Simulation summary

Q: What does r2SCAN give for VAu2 in Immm (remark: not the ground state; doubtful: it relaxed to a cell whose proportions differ from the given one's by over 8%)?
A: The density of electronic states g(E) within roughly 0.2 eV on either side of the Fermi level is 0.647 states/eV per atom, the average Fermi velocity is 3.514 10⁵ m/s, the spin polarisation in the vicinity of the Fermi level is 53.48 %, the G<sub>H</sub> is 42.22 GPa, the Young's modulus (Voigt–Reuss–Hill average) is 114.9 GPa and the maximum local spin moment is 2.119 Bohr magnetons.

Q: What does PET-OMat-S (machine-learned potential) give for Ba<sub>4</sub>NiAgO<sub>8</sub> in #65 (+1% uniaxial strain parallel to [100])?
A: The energy difference ΔE with respect to the unstrained lattice is 0.555 meV per atom and the tension-positive uniaxial stress is 1.108 GPa.